Computed values

| Compound | Space group | lab value | Method | Remark | Result |
|---|---|---|---|---|---|
| La₁₆VSi₁₁ (lanthanum vanadium silicide) | P4̄, tetragonal | - | PBEsol | - | largest atomic moment 3.01 μB; magnetisation 0.00 T; size of the spin polarisation at Fermi level 0.00 %; lead of parallel spins over the best other order -14 meV per magnetic atom |
| Fe2Ni3 | C2/m | Fe0.4Ni0.6 (alloy, Fm-3m): saturation moment per atom 1.45 μB | r²SCAN | - | largest atomic moment 3.03 μB; magnetisation 1.68 T; size of the spin polarisation at Fermi level 59 %; lead of parallel spins over the best other order 88 meV per magnetic atom |
| TiMnFe₄ intermetallic | P3̄m1, trigonal | - | r²SCAN | - | largest atomic moment 3.15 μB; magnetisation 1.79 T; size of the spin polarisation at Fermi level 55 %; lead of parallel spins over the best other order 97 meV per magnetic atom |
| GaCrSe₃ (gallium chromium selenide) | Pnma, orthorhombic | - | r²SCAN | - | largest atomic moment 2.94 μB; magnetisation 0.00 T; lead of parallel spins over the best other order -3 meV per magnetic atom |
| B16 Co7 Mg1 O32 | C2, monoclinic | - | r²SCAN+U | - | largest atomic moment 2.63 μB; magnetisation 0.08 T; lead of parallel spins over the best other order -5 meV per magnetic atom |
| Sc₃MnC₄ (scandium manganese carbide) | Immm, orthorhombic | - | r²SCAN | - | largest atomic moment 2.56 μB; magnetisation 0.00 T; size of the spin polarisation at Fermi level 0.00 %; lead of parallel spins over the best other order -43 meV per magnetic atom |
| Mn₃Zn₁₁ intermetallic | Immm, orthorhombic | - | r²SCAN | the magnetic order is undecided | largest atomic moment 3.87 μB; magnetisation 0.00 T; size of the spin polarisation at Fermi level 0.00 %; lead of parallel spins over the best other order -5 meV per magnetic atom |
| P16 Re1 Sb16 Sn16 Zn15 | P1, triclinic | - | r²SCAN+rVV10 | the magnetic order is undecided | largest atomic moment 0.07 μB; magnetisation 0.00 T; size of the spin polarisation at Fermi level 10 % |
| Fe₄Co₅ intermetallic | I4/mmm, tetragonal | - | PBEsol | - | largest atomic moment 2.60 μB; magnetisation 2.25 T; size of the spin polarisation at Fermi level 66 %; lead of parallel spins over the best other order 142 meV per magnetic atom |
| Lu12Y11AgO24(O2)12 | Cm | - | HSEsol | the magnetic order is undecided | largest atomic moment 0.67 μB; magnetisation 0.03 T |
| In8Tc(PF6)7F6 | P-1 | - | HSEsol | the magnetic order is undecided | largest atomic moment 1.12 μB; magnetisation 0.02 T |
| MnFe4Ga | P3m1 | - | r²SCAN | - | largest atomic moment 2.65 μB; magnetisation 2.00 T; size of the spin polarisation at Fermi level 6 %; lead of parallel spins over the best other order 40 meV per magnetic atom |